Calculated properties

r2SCAN+rVV10 gives CO adsorbed on bare GaSb(110) (coverage 0.63 per nm², intact) a shortest C-Ga bond length between adsorbate and surface of 2.11 Å and a largest Δr(C–O) upon adsorption of 0.004 Å.